{"compound": "AgFeSe2", "space_group": "P-4m2", "method": "HSE06", "calculated bandgap energy [eV]": 1.27, "experiment": "AgFeSe2 (chalcopyrite, I-42d): band gap 0.23 eV"}
{"compound": "ZnHg2Cl4", "space_group": "Pnma", "method": "HSE06", "calculated bandgap energy [eV]": 3.18}
{"compound": "AgOCN", "space_group": "P21/m", "method": "rev-vdW-DF2", "calculated bandgap energy [eV]": 3.06}
{"compound": "thortveitite-type In2Ge2O7", "space_group": "C2/m", "method": "HSE06", "calculated bandgap energy [eV]": 3.89, "experiment": "band gap 4.43 eV"}
{"compound": "TlTeO2F", "space_group": "Cm", "method": "LDA", "calculated bandgap energy [eV]": 2.28}
{"compound": "TiScNaO4", "space_group": "Pnma", "method": "HSE06", "calculated bandgap energy [eV]": 4.15}
{"compound": "Ag3I5", "space_group": "C2", "method": "HSE06", "calculated bandgap energy [eV]": 1.99}
{"compound": "NaSbSe2", "space_group": "Pc", "method": "G0W0 with spin-orbit coupling", "calculated bandgap energy [eV]": 1.16, "experiment": "NaSbSe2 (Fm-3m): band gap 1.3 eV (298 K, approximate)"}
{"compound": "AlCs2H5", "space_group": "I4mm", "method": "HSE06", "calculated bandgap energy [eV]": 2.89}
{"compound": "NbBO4", "space_group": "I41/a", "method": "HSE06", "calculated bandgap energy [eV]": 3.99}
{"compound": "Li2SnGeS4", "space_group": "Cm", "method": "G0W0 with spin-orbit coupling", "calculated bandgap energy [eV]": 3.05}
{"compound": "Al5IrTh3", "space_group": "P-62m", "method": "r2SCAN", "calculated bandgap energy [eV]": 0.00}
{"compound": "cubic Laves phase Pd2Sr", "space_group": "Fd-3m", "method": "PBEsol", "calculated bandgap energy [eV]": 0.00}
{"compound": "Pd3Sb4S4", "space_group": "R3", "method": "r2SCAN+rVV10", "calculated bandgap energy [eV]": 0.00}
{"compound": "Mg2K2O3", "space_group": "P21/c", "method": "HSE06", "calculated bandgap energy [eV]": 4.70}
{"compound": "scheelite-type YAsO4", "space_group": "I41/a", "method": "HSE06", "calculated bandgap energy [eV]": 6.23}
{"compound": "MgRa2Cl6", "space_group": "Fm-3m", "method": "HSE06", "calculated bandgap energy [eV]": 5.99}
{"compound": "PbIBr", "space_group": "Pnma", "method": "r2SCAN+rVV10", "calculated bandgap energy [eV]": 2.84}
{"compound": "BaKSb", "space_group": "P-62m", "method": "HSE06", "calculated bandgap energy [eV]": 0.95}
{"compound": "CoRh(BO3)2", "space_group": "R-3", "method": "DD-r2SCANH with spin-orbit coupling", "calculated bandgap energy [eV]": 2.98}
{"compound": "K2Zr3O7", "space_group": "P21/m", "method": "r2SCAN+rVV10", "calculated bandgap energy [eV]": 4.90}
{"compound": "LiCrF4", "space_group": "Cmmm", "method": "HSE06", "calculated bandgap energy [eV]": 5.12}
{"compound": "ScErO3", "space_group": "R-3", "method": "r2SCAN", "remark": "4f levels left out", "calculated bandgap energy [eV]": 5.12}
{"compound": "LiCs3O", "space_group": "P63/mcm", "method": "r2SCAN", "calculated bandgap energy [eV]": 0.00}